First-principles data

Bi2Hf6Ni (space group P-62m) by DFT-HSE06 -> density of electronic states g(E) within roughly 0.2 eV on either side of the Fermi level 0.449 states/eV per atom
Co4NbW2 (space group I4mm) by DFT-r2SCAN -> density of electronic states g(E) within roughly 0.2 eV on either side of the Fermi level 0.631 states/eV per atom, spin polarisation near the Fermi level 0.31 %, largest on-site spin moment 1.817 Bohr magnetons
Ti2CuAl (space group Pmmm), at 8 GPa by DFT-r2SCAN -> density of electronic states g(E) within roughly 0.2 eV on either side of the Fermi level 0.738 states/eV per atom
AlFe2Sc2 (space group Immm) by DFT-r2SCAN -> density of electronic states g(E) within roughly 0.2 eV on either side of the Fermi level 0.833 states/eV per atom, spin polarisation near the Fermi level -25.42 %, Hill-averaged shear modulus GH 27.57 GPa, isotropic Young's modulus in the Voigt–Reuss–Hill (VRH) scheme 74.15 GPa, largest on-site spin moment 2.159 Bohr magnetons, Poisson's ratio (Voigt–Reuss–Hill average) 0.345
AlInPt (space group P4/nmm) by LAK -> density of electronic states g(E) within roughly 0.2 eV on either side of the Fermi level 0.370 states/eV per atom
CoFePt (space group P63/mmc), at p = 6 GPa by AM05 -> density of electronic states g(E) within roughly 0.2 eV on either side of the Fermi level 0.536 states/eV per atom, spin polarisation near the Fermi level -47.92 %, largest on-site spin moment 2.789 Bohr magnetons
Ca3Mg4Sr (space group P4/mmm) by PBEsol+SOC -> density of electronic states g(E) within roughly 0.2 eV on either side of the Fermi level 0.882 states/eV per atom
TaNbS4 (space group P2/m) by HSE06+D3(BJ) -> density of electronic states g(E) within roughly 0.2 eV on either side of the Fermi level 0.331 states/eV per atom
Br2I4NbRb2 (space group C2/m), uniaxial strain ∥ [100]: +0.5% by DFT-r2SCAN -> density of electronic states g(E) within roughly 0.2 eV on either side of the Fermi level 1.008 states/eV per atom
CeNiRhSbSn (space group P4/nmm) by rMS-RPBEl -> density of electronic states g(E) within roughly 0.2 eV on either side of the Fermi level 1.498 states/eV per atom, spin polarisation near the Fermi level 64.17 %, largest on-site spin moment 0.690 Bohr magnetons
AgNiRhRu3 (space group Amm2) by BEEF-vdW -> density of electronic states g(E) within roughly 0.2 eV on either side of the Fermi level 1.683 states/eV per atom
AsMoPTa (space group Imm2), +1.5% strain along [100], no Poisson relaxation by r2SCAN+rVV10 -> density of electronic states g(E) within roughly 0.2 eV on either side of the Fermi level 0.361 states/eV per atom, mean carrier speed at the Fermi energy 5.014 10⁵ m/s
Se2Ti (space group R-3m), at p = 4 GPa by r2SCAN+D3(BJ) -> density of electronic states g(E) within roughly 0.2 eV on either side of the Fermi level 0.259 states/eV per atom, mean carrier speed at the Fermi energy 4.017 10⁵ m/s
C2Ge3Si5 (space group Cm), at p = 9 GPa by DFT (LDA) -> density of electronic states g(E) within roughly 0.2 eV on either side of the Fermi level 0.076 states/eV per atom
RuTa2 (space group C2/m), uniaxial strain ∥ [100]: -2.4% by DFT-HSE06 -> density of electronic states g(E) within roughly 0.2 eV on either side of the Fermi level 0.515 states/eV per atom, strain-induced change in total energy 7.235 meV per atom, σ_uniaxial (tensile > 0) -5.440 GPa
Mn4Ni5 (space group I4/mmm) by HISS (remark: not the ground state) -> density of electronic states g(E) within roughly 0.2 eV on either side of the Fermi level 0.362 states/eV per atom, spin polarisation near the Fermi level -41.53 %, largest on-site spin moment 3.966 Bohr magnetons